First-principles data

| formula | space group | case | theory | remark | result |
|---|---|---|---|---|---|
| Cd$_3$ZnSe$_4$ | Cmmm | - | vdW-DF-cx | doubtful: it includes the strain energy of another functional's geometry | formation enthalpy -0.49 eV/atom |
| AlBN$_2$ | R3m | uniaxial strain ε = +1% along [0001] | PBEsol | - | unit-cell parameter a 2.842 angstrom; length of lattice vector c 14.15 angstrom; theoretical density 3.310 g/cm³; average nearest-neighbour interatomic distance 1.647 angstrom; distance from aluminum to the closest atom in its first coordination shell 1.808 angstrom; longest center-to-vertex distance in the Al coordination polyhedron 1.897 angstrom |